Simulation summary

G0W0@ωB97X-D3(BJ)//ωB97X-D3(BJ) predicts that gaseous Co(vtms)(CO)(NO) (name: carbonyl(nitrosyl)(vinyltrimethylsilane)cobalt) (remark: not checked against measurements; spin-contaminated) has a vertical ionization energy from occupied level 25 (counted from the HOMO, degenerate levels as one) of 16.0 eV, a vertical ionization energy from occupied level 26 (counted from the HOMO, degenerate levels as one) of 16.3 eV, a vertical ionization energy from occupied level 27 (counted from the HOMO, degenerate levels as one) of 16.3 eV, a vertical ionization energy from occupied level 28 (counted from the HOMO, degenerate levels as one) of 16.4 eV, a vertical ionization energy from occupied level 29 (counted from the HOMO, degenerate levels as one) of 16.4 eV and a vertical ionization energy from occupied level 30 (counted from the HOMO, degenerate levels as one) of 17.0 eV.